According to DFT-r2SCAN, magnesium niobium oxide (Mg3Nb2O8) (space group C2/m) has an effective mass of electrons of 2.48 m_e.